Calculated properties

According to HSE, CsTi2Cl7 [#13] has a computed smallest direct band-gap energy Eg,dir of 2.87 eV.
At the HSE level, PmLuSe3 [#63] (remark: 4f levels left out) shows a computed smallest direct band-gap energy Eg,dir of 1.56 eV.
According to HSE, KTcCl3 [C2/c] has a computed smallest direct band-gap energy Eg,dir of 3.30 eV and a computed energy gap including spin-orbit interaction of 3.25 eV.
At the HSE level, Rb2KCdF6 [P-1] shows a computed smallest direct band-gap energy Eg,dir of 0.63 eV.
According to HSE, K4IBr3 [Cmmm] has a computed smallest direct band-gap energy Eg,dir of 5.10 eV, a computed energy gap including spin-orbit interaction of 4.86 eV and a computed Eg^dir (with SOC) of 4.86 eV.
At the HSE level, Zn3SeS2 [#9] shows a computed smallest direct band-gap energy Eg,dir of 2.99 eV and a computed energy gap including spin-orbit interaction of 2.94 eV.
According to HSE, Li2PbSnSeS3 [#8] has a computed smallest direct band-gap energy Eg,dir of 2.91 eV, a computed energy gap including spin-orbit interaction of 2.05 eV and a computed Eg^dir (with SOC) of 2.16 eV.
According to r2SCAN+rVV10, C12H8CuN6O7 [#15] has a computed smallest direct band-gap energy Eg,dir of 1.95 eV.